alpha-Al₂O₃, In substitutional on Al (InAl), total magnetization (μB): 0 for q = 0, 1 for q = -1
functional: hybrid DFT (HSE06)
remark: one charge is never the lowest (negative U)
mass-weighted displacement ΔQ between the charge states (0/-1): 2.66 amu^½ Å
largest displacement of an atom between the charge states (0/-1): 0.20 Å

wurtzite GaN, Mg-vacancy pair (MgGa–VGa), total magnetization (μB): 3 for q = -1, 2 for q = -2
functional: DFT (r2SCAN)
remark: the spin is unsure; the pair isn't bound at some charges
mass-weighted displacement ΔQ between the charge states (-1/-2): 1.28 amu^½ Å
largest displacement of an atom between the charge states (-1/-2): 0.07 Å

β-Si₃N₄, O-O pair (Oᵢ–Oᵢ), overall spin moment 0 μB when the defect charge is -2, 1 μB when it is -3, metastable arrangement when it is -2
functional: HISS
remark: one charge is never the lowest (negative U); the pair isn't bound at some charges
mass-weighted displacement ΔQ between the charge states (-2/-3): 4.11 amu^½ Å
largest displacement of an atom between the charge states (-2/-3): 0.53 Å

ferroelectric orthorhombic HfO₂, N substitutional on O (NO), O site in a shell of 3 Hf, mean radius 2.10 Å, charge states +1 and 0 with net moments of 0 μB and 1 μB respectively
functional: DFT (r2SCAN)
mass-weighted displacement ΔQ between the charge states (+1/0): 6.01 amu^½ Å
largest displacement of an atom between the charge states (+1/0): 0.80 Å

ZB GaAs, C-vacancy pair (CAs–VGa), overall spin moment 1 μB when the defect charge is -1, 2 μB when it is -2, metastable arrangement when it is -1
functional: HISS
remark: may be a broken-symmetry spin state; the pair isn't bound at some charges
mass-weighted displacement ΔQ between the charge states (-1/-2): 4.34 amu^½ Å
largest displacement of an atom between the charge states (-1/-2): 0.38 Å

periclase (MgO), Ti substitutional on Mg (TiMg), total magnetization (μB): 1 for q = +1, 2 for q = 0
functional: hybrid DFT (HSE06)
mass-weighted displacement ΔQ between the charge states (+1/0): 1.15 amu^½ Å
largest displacement of an atom between the charge states (+1/0): 0.12 Å

3C-SiC (F-43m), Si self-interstitial (Siᵢ), total magnetization (μB): 1 for q = +3, 2 for q = +2
functional: hybrid DFT (HSE06)
remark: the spin is unsure; depends on the cell's size
mass-weighted displacement ΔQ between the charge states (+3/+2): 0.33 amu^½ Å
largest displacement of an atom between the charge states (+3/+2): 0.02 Å

wurtzite ZnO (P6₃mc), F-vacancy pair (FO–VZn), total magnetization (μB): 1 for q = 0, 0 for q = -1
functional: HISS
mass-weighted displacement ΔQ between the charge states (0/-1): 2.71 amu^½ Å
largest displacement of an atom between the charge states (0/-1): 0.18 Å

cubic Y₂O₃, Sc substitutional on Y (ScY), Y site in a shell of 6 O, mean radius 2.28 Å, charge states +1 and 0 with net moments of 1 μB and 0 μB respectively
functional: DD-r2SCAN
mass-weighted displacement ΔQ between the charge states (+1/0): 2.82 amu^½ Å
largest displacement of an atom between the charge states (+1/0): 0.20 Å